First-principles data

| Crystal | Symmetry | Method | Result |
|---|---|---|---|
| SrMgZnAl2 | Imm2 | r2SCAN | mean Sr Bader volume 20.2 Å3; mean Mg Bader volume 8.0 Å3; mean Zn Bader volume 30.9 Å3; mean Al Bader volume 27.3 Å3 |
| Ca4Al3Si | Pmm2 | r2SCAN | mean Ca Bader volume 16.4 Å3; mean Al Bader volume 36.5 Å3; mean Si Bader volume 43.0 Å3 |
| Ca-Ir-Zn compound Ca4Ir2Zn3 | C2/m, monoclinic | r2SCAN | mean Ca Bader volume 17.6 Å3; mean Ir Bader volume 32.2 Å3; mean Zn Bader volume 25.0 Å3 |
| Nd3NiAlS7 (neodymium nickel aluminum sulfide) | P6_3, hexagonal | r2SCAN | mean Nd Bader volume 18.7 Å3; mean Ni Bader volume 10.6 Å3; mean Al Bader volume 4.9 Å3; mean S Bader volume 27.2 Å3 |
| Y3PdPt2 | Cmmm | r2SCAN | mean Y Bader volume 14.7 Å3; mean Pd Bader volume 25.9 Å3; mean Pt Bader volume 28.5 Å3 |
| As2CoO7Sr | P2_1/c, monoclinic | r2SCAN+U | mean Sr Bader volume 17.1 Å3; mean Co Bader volume 10.8 Å3; mean As Bader volume 7.5 Å3; mean O Bader volume 15.5 Å3 |
| Hf4SnSb7 (hafnium tin antimonide) | Pm, monoclinic | r2SCAN | mean Hf Bader volume 15.7 Å3; mean Sn Bader volume 24.0 Å3; mean Sb Bader volume 28.3 Å3 |
| AgO8RhS2 | C2/m, monoclinic | r2SCAN | mean Ag Bader volume 19.3 Å3; mean Rh Bader volume 11.7 Å3; mean S Bader volume 3.7 Å3; mean O Bader volume 13.7 Å3 |
| Pd-Pt-Bi compound Pd2PtBi | Pmma, orthorhombic | r2SCAN | mean Pd Bader volume 16.4 Å3; mean Pt Bader volume 18.8 Å3; mean Bi Bader volume 18.3 Å3 |
| Pd-Au-In compound Pd6AuIn | P-6m2, hexagonal | r2SCAN | mean Pd Bader volume 15.7 Å3; mean Au Bader volume 17.4 Å3; mean In Bader volume 14.5 Å3 |
| Sc3Bi2Te (scandium bismuth telluride) | Fddd, orthorhombic | r2SCAN+rVV10 | mean Sc Bader volume 12.7 Å3; mean Bi Bader volume 40.3 Å3; mean Te Bader volume 39.0 Å3 |
| Zr-Co-Al compound Zr2Co2Al | P4/mbm, tetragonal | r2SCAN | mean Zr Bader volume 14.4 Å3; mean Co Bader volume 18.0 Å3; mean Al Bader volume 17.5 Å3 |
| LiScZrS4 (lithium scandium zirconium sulfide) | Imma, orthorhombic | r2SCAN | mean Li Bader volume 3.8 Å3; mean Sc Bader volume 10.1 Å3; mean Zr Bader volume 12.4 Å3; mean S Bader volume 31.0 Å3 |
| Sr3Pt2Sn2 | Pbcm | r2SCAN | mean Sr Bader volume 20.5 Å3; mean Pt Bader volume 31.0 Å3; mean Sn Bader volume 34.7 Å3 |
| skutterudite CeFe4P12 | - | r2SCAN | mean Ce Bader volume 17.2 Å3; mean Fe Bader volume 9.9 Å3; mean P Bader volume 14.8 Å3 |
| C8H8Br2N2OSTe | P-1, triclinic | r2SCAN+rVV10 | mean Br Bader volume 34.5 Å3 |
| Mg-Co-Al compound MgCo2Al | P4/mmm, tetragonal | r2SCAN | mean Mg Bader volume 5.3 Å3; mean Co Bader volume 20.1 Å3; mean Al Bader volume 6.3 Å3 |
| TlInAl2Br8 (thallium indium aluminum bromide) | R-3, rhombohedral | r2SCAN+rVV10 | mean Tl Bader volume 34.7 Å3; mean In Bader volume 32.7 Å3; mean Al Bader volume 5.3 Å3; mean Br Bader volume 39.8 Å3 |
| C5H8N4O2 | Pca2_1, orthorhombic | r2SCAN+rVV10 | mean C Bader volume 7.3 Å3; mean H Bader volume 5.8 Å3; mean O Bader volume 15.6 Å3; mean N Bader volume 13.1 Å3 |
| Pb2BiVO6 (lead bismuth vanadium oxide) | Pnma, orthorhombic | r2SCAN | mean Pb Bader volume 24.9 Å3; mean Bi Bader volume 20.9 Å3; mean V Bader volume 7.6 Å3; mean O Bader volume 15.9 Å3 |
| bismuth platinate | Fd-3m, cubic | r2SCAN | mean Bi Bader volume 16.7 Å3; mean Pt Bader volume 13.1 Å3; mean O Bader volume 11.7 Å3 |
| CaIn | Cmmm | r2SCAN | mean Ca Bader volume 15.8 Å3; mean In Bader volume 40.7 Å3 |
| Ti-In-Ga compound Ti3InGa2 | P4/mmm, tetragonal | r2SCAN | mean Ti Bader volume 12.6 Å3; mean In Bader volume 23.1 Å3; mean Ga Bader volume 19.4 Å3 |
| K2Am2Ti3O10 (potassium americium titanium oxide) | Fmm2, orthorhombic | r2SCAN | mean K Bader volume 18.7 Å3; mean Am Bader volume 17.1 Å3; mean Ti Bader volume 6.7 Å3; mean O Bader volume 12.9 Å3 |
| monoclinic ytterbium oxyhydroxide | - | r2SCAN | mean Yb Bader volume 12.2 Å3; mean O Bader volume 13.7 Å3; mean H Bader volume 2.4 Å3 |
| La-Pd-Au compound LaPd6Au | P4/mmm, tetragonal | r2SCAN | mean La Bader volume 17.4 Å3; mean Pd Bader volume 16.7 Å3; mean Au Bader volume 18.2 Å3 |
| K2ZnHfO4 (potassium zinc hafnium oxide) | I-4, tetragonal | r2SCAN | mean K Bader volume 19.8 Å3; mean Zn Bader volume 11.5 Å3; mean Hf Bader volume 12.9 Å3; mean O Bader volume 18.0 Å3 |
| Ta6MoFe5 | Cmmm | r2SCAN | mean Ta Bader volume 14.9 Å3; mean Mo Bader volume 17.1 Å3; mean Fe Bader volume 14.1 Å3 |
| Ti-W compound TiW | P2_1/m, monoclinic | r2SCAN | mean Ti Bader volume 11.1 Å3; mean W Bader volume 21.1 Å3 |
| TlSmMo2O8 | P4/nnc | r2SCAN | mean Tl Bader volume 29.1 Å3; mean Sm Bader volume 14.9 Å3; mean Mo Bader volume 10.6 Å3; mean O Bader volume 15.1 Å3 |
| Ni-Ir compound NiIr3 | Pmmm, orthorhombic | r2SCAN | mean Ni Bader volume 9.7 Å3; mean Ir Bader volume 14.6 Å3 |
| ordered Na0.5Li0.5PdF3 | R3, rhombohedral | r2SCAN | mean Na Bader volume 7.9 Å3; mean Li Bader volume 3.2 Å3; mean Pd Bader volume 14.9 Å3; mean F Bader volume 14.3 Å3 |